Computed values

m-hafnium oxide, hafnium-site vanadium, charge -1, spin 1, about C1 symmetry, nucleus: V with 7 O at 2.02 to 2.30 Å, part of the defect and with the most spin; hybrid DFT (HSE06) (remark: transition-metal guests' couplings missed their lab check; the orbital term is left out, and may be large); smallest-magnitude principal value of the ⁵¹V hyperfine tensor -96.9 MHz; middle ⁵¹V HFC tensor eigenvalue (sorted by absolute value) -144 MHz; ⁵¹V principal hyperfine parameter A_ii of greatest magnitude -184 MHz; core part of the ⁵¹V Fermi-contact hyperfine constant A_FC -241 MHz